Computed values

m-hafnium(IV) oxide, Auᵢ, spin state with total moment 1 μB for defect charge +2 and 0 μB for defect charge +1 / r2SCAN (remark: one charge is never the lowest (negative U); such energies were too low in their lab check) / vertical transition energy for radiative electron capture, initial charge state +2: 1.53 eV
CuAu-type In0.5Ga0.5As, technetium replacing gallium, net spin 1 μB at charge +1 and 0 μB at charge 0 / DD-r2SCAN (remark: such values missed their lab check) / vertical transition energy for radiative electron capture, initial charge state +1: 0.25 eV / vertical optical transition energy for electron ionization at q = 0: 0.39 eV / vertical transition energy for radiative hole capture, initial charge state 0: 0.26 eV / vertical photoionization energy for hole emission from charge state +1: 0.40 eV
beta-Si3N4 (space group P63/m), Pd on Si's site, net spin 2 μB at charge -2 and 1 μB at charge -3 / r2SCAN (remark: such energies were too low in their lab check) / vertical transition energy for radiative electron capture, initial charge state -2: 0.72 eV / vertical optical transition energy for electron ionization at q = -3: 3.17 eV / vertical transition energy for radiative hole capture, initial charge state -3: 1.82 eV / vertical photoionization energy for hole emission from charge state -2: 4.27 eV
4H-carborundum, Taᵢ, spin state with total moment 1 μB for defect charge +4 and 0 μB for defect charge +3 / DD-r2SCAN (remark: the same atoms are lower as another defect; an unsure charge correction; such values missed their lab check) / vertical transition energy for radiative electron capture, initial charge state +4: 2.60 eV / vertical photoionization energy for hole emission from charge state +4: 0.90 eV
diamond cubic Si (space group Fd-3m), interstitial Fe next to interstitial H, net spin 2 μB at charge +1 and 3 μB at charge 0, in a metastable form at charge +1 / HSE06 (remark: such energies were too low in their lab check) / vertical transition energy for radiative electron capture, initial charge state +1: 0.85 eV / vertical optical transition energy for electron ionization at q = 0: 1.04 eV / vertical transition energy for radiative hole capture, initial charge state 0: 0.10 eV / vertical photoionization energy for hole emission from charge state +1: 0.30 eV
zinc monoxide, Li_{Zn}, spin state with total moment 1 μB for defect charge 0 and 0 μB for defect charge -1 / HSE06 (remark: this level is far from its measurements; such energies were too low in their lab check) / vertical transition energy for radiative electron capture, initial charge state 0: 1.44 eV / vertical photoionization energy for hole emission from charge state 0: 1.10 eV
indium gallium zinc oxide (space group #10), Ag_{Ga}, no cation disorder, net spin moment per supercell 0 μB in charge state 0 and 1 μB in charge state -1 / r2SCAN (remark: such energies were too low in their lab check) / vertical transition energy for radiative electron capture, initial charge state 0: 0.09 eV / vertical optical transition energy for electron ionization at q = -1: 1.56 eV / vertical transition energy for radiative hole capture, initial charge state -1: 0.23 eV / vertical photoionization energy for hole emission from charge state 0: 1.70 eV
germanium, (Bi_{Ge} + V_{Ge}) complex, spin state with total moment 1 μB for defect charge -2 and 0 μB for defect charge -3 / r2SCAN (remark: depends on the cell's size; one charge would lose its carrier to a band; such energies were too low in their lab check) / vertical transition energy for radiative hole capture, initial charge state -3: 0.44 eV